First-principles data

With DD-r2SCAN, we obtain for Ba on Hf's site next to F on O's site in monoclinic HfO2 (space group P21/c) (in its lowest form at each charge) (remark: not checked against measurements) a relaxation volume at charge -3, Fermi level at the top of the valence band of 22.7 Å3, a relaxation volume at charge -3, Fermi level at the bottom of the conduction band of 19.0 Å3, a linear strain dependence of the formation energy under in-plane biaxial tension on (001), defect charge -3, Fermi level pinned at the valence band edge of -344 meV/% and a formation energy strain slope, uniaxial tension ∥ [100], q = -3, E_F − E_VBM = 0 of -188 meV/%. Calculations on C on Si's site next to interstitial Co in diamond cubic Si (space group Fd-3m) (in its lowest form at each charge) with DD-r2SCAN yield a defect relaxation volume for q = 0 of -23.9 Å3, a minimum dE_f/dε over defect orientations for biaxial tensile strain in the (001) plane, charge state 0 of 150 meV/%, a biaxial strain coefficient of the defect formation energy ((001) plane, tensile positive), highest value over all orientations, charge state 0 of 262 meV/%, a lowest slope of formation energy vs. tensile strain among defect orientations, uniaxial stress along [110], charge 0 of 70 meV/% and a dE_f/dε for uniaxial stress ∥ [110] (ε > 0 in tension, q = 0, max. over orientations) of 142 meV/%. Calculations on Ge on Al's site next to Zn on Al's site in wurtzite AlN (space group P63mc) (in its lowest form at each charge) with DD-r2SCAN (remark: the pair may not be bound; not checked against measurements) yield a relaxation volume at charge -2, Fermi level at the top of the valence band of 13.5 Å3, a relaxation volume at charge -2, Fermi level at the bottom of the conduction band of -0.6 Å3, a linear strain dependence of the formation energy under in-plane biaxial tension on (001), defect charge -2, Fermi level pinned at the valence band edge of -343 meV/%, a strain derivative of the defect formation energy for uniaxial stress along [100] (tensile strain positive), charge state -2, E_F at the VBM, minimum over defect orientations of -126 meV/% and a formation energy change per unit tensile strain under [100] uniaxial stress, highest value over orientations, q = -2, E_F at the valence band maximum of -117 meV/%. Calculations on Ag on Zn's site next to Cl on S's site in zinc-blende ZnS (space group F-43m) (in its lowest form at each charge) with DD-r2SCAN (remark: not checked against measurements) yield a defect relaxation volume for q = 0 of 12.2 Å3, a strain derivative of the formation energy in charge state 0 under tensile biaxial strain in the (001) plane of -49 meV/%, a lowest slope of formation energy vs. tensile strain among defect orientations, uniaxial stress along [110], charge 0 of -30 meV/% and a dE_f/dε for uniaxial stress ∥ [110] (ε > 0 in tension, q = 0, max. over orientations) of -20 meV/%. With DFT-PBEsol, we obtain for interstitial Ca in cubic Sc2O3 (space group Ia-3) (in the lowest form on its migration path) (remark: not checked against measurements) a relaxation volume at charge +2, Fermi level at the top of the valence band of 14.0 Å3 and a relaxation volume at charge +2, Fermi level at the bottom of the conduction band of 15.9 Å3. With DFT-PBEsol, we obtain for interstitial Ru in α-quartz GeO2 (space group P3121) (in the lowest form on its migration path) (remark: not checked against measurements) a relaxation volume at charge +1, Fermi level at the top of the valence band of 10.4 Å3 and a relaxation volume at charge +1, Fermi level at the bottom of the conduction band of 15.4 Å3. Calculations on a vacancy of Zn in zinc-blende ZnSe (space group F-43m) (in its lowest form at each charge) with DD-r2SCAN (remark: not checked against measurements) yield a relaxation volume at charge -1, Fermi level at the top of the valence band of -10.3 Å3, a relaxation volume at charge -1, Fermi level at the bottom of the conduction band of -21.5 Å3, a linear strain dependence of the formation energy under in-plane biaxial tension on (001), defect charge -1, Fermi level pinned at the valence band edge of 36 meV/%, a strain derivative of the defect formation energy for uniaxial stress along [110] (tensile strain positive), charge state -1, E_F at the VBM, minimum over defect orientations of 4 meV/% and a formation energy change per unit tensile strain under [110] uniaxial stress, highest value over orientations, q = -1, E_F at the valence band maximum of 32 meV/%. With DFT-HSE06, we obtain for Sr on Hf's site next to Ti on Hf's site in HfZrO4 (space group Pc) (an ordered alloy, in its lowest form at each charge) (remark: the pair may not be bound; not checked against measurements) a relaxation volume at charge -4, Fermi level at the top of the valence band of 20.2 Å3 and a relaxation volume at charge -4, Fermi level at the bottom of the conduction band of 13.2 Å3. With DD-r2SCAN, we obtain for Hf on Ga's site next to N on O's site in beta-Ga2O3 (space group C2/m) (in its lowest form at each charge) (remark: the pair may not be bound; not checked against measurements) a relaxation volume at charge +1, Fermi level at the top of the valence band of 10.3 Å3 and a relaxation volume at charge +1, Fermi level at the bottom of the conduction band of 17.5 Å3. With DFT-r2SCAN, we obtain for boron trapped by the tantalum vacancy in tetragonal Ta4N5 (space group I4/m, #87) (B adjacent to 3 N) (remark: rough, from a coarse k-mesh) a relaxation volume of -1.2 Å3. Calculations on iodine trapped by the titanium vacancy in tetragonal Ti2N (space group P4_2/mnm, #136) (I adjacent to 8 Ti and 2 N, with off-site displacement of host N) with DFT-r2SCAN (remark: rough, from a coarse k-mesh) yield a relaxation volume of 10.8 Å3. Calculations on the vacancy-Cd pair (V_N–Cd_Ga) in wurtzite GaN (most favourable atomic arrangement for each defect charge) with DFT-r2SCAN (remark: not checked against measurements) yield a relaxation volume at charge +2, Fermi level at the top of the valence band of 14.9 Å3, a relaxation volume at charge +2, Fermi level at the bottom of the conduction band of 26.3 Å3, a linear strain dependence of the formation energy under in-plane biaxial tension on (001), defect charge +2, Fermi level pinned at the valence band edge of -325 meV/%, a strain derivative of the defect formation energy for uniaxial stress along [100] (tensile strain positive), charge state +2, E_F at the VBM, minimum over defect orientations of -142 meV/% and a formation energy change per unit tensile strain under [100] uniaxial stress, highest value over orientations, q = +2, E_F at the valence band maximum of -93 meV/%.